[rev-vdW-DF2] Hf(cyclo[CCHCHCHCH])CpCl2 adsorbed on Hf/N-terminated HfN(100): maximum Hf–Cl bond distance in the adsorbate = 2.77 Å